Calculated properties

crystal & symmetry & system & functional & isotropic ¹¹B hyperfine coupling constant [MHz] & b(¹¹B) (A∥ = a + 2b) [MHz] & net unpaired spin inside the atomic Voronoi polyhedron [electrons] \\
\hline
BN & F-43m & C on N's site next to a vacancy of N, charge -1, spin 1/2, about Cs symmetry, nucleus: B with 3 N at 1.53 to 1.60 Å, with the most spin & PBEsol on HSE06 geometries & 161 & 17.9 & 0.259 \\